{"compound": "trigonal WMoSi2C4", "space_group": "P3m1", "method": "SCAN", "remark": "doubtful: it includes the strain energy of another functional's geometry", "formation energy [eV/atom]": 0.2}
{"compound": "rhombohedral BaPdAlGa", "space_group": "R3m", "method": "r2SCAN+SOC", "formation energy [eV/atom]": -0.6}